DFT results

Within optB88-vdW, the (11-20) surface of hafnium titanium indium nitride (HfTiInN) in P-3m1, #164 (slab thickness = 7.9 Å) is found to have a work function Φ of 3.69 eV.

Bismuth incorporated on the lead sublattice (Bi_Pb) (site 2 of 2) in actinium iron lead oxide (AcFePb₂O₆) in R3, #146 (substituted fraction x = 1/6) was studied in r²SCAN, where its a-axis length equals 5.799 Å, its c-axis length equals 15.49 Å, its average bond length at the dopant site (6 nearest neighbors) equals 2.377 Å and its ΔV_atom/V_atom equals -0.923 %.